Calculated properties

formula & theory & remark & log₁₀ of the desorption rate coefficient in s⁻¹ at 200 °C & log₁₀ of the desorption rate coefficient in s⁻¹ at 300 °C & log₁₀ of the desorption rate coefficient in s⁻¹ at 400 °C \\
\hline
adsorbed CH$_2$CHCCH on Al-terminated Al$_3$Ta(110) & detailed balance with unit sticking on rev-vdW-DF2 & this method missed its lab check on binding energies & -3.3 & 0.6 & 3.4 \\
adsorbed MoO$_2$Cl on Si-terminated tetragonal MoSi$_2$(112) & detailed balance with unit sticking on r2SCAN+rVV10//rev-vdW-DF2 & the same calculation in rev-vdW-DF2 missed its lab check on binding energies; the surface itself rearranges & -35.6 & -26.1 & -19.5 \\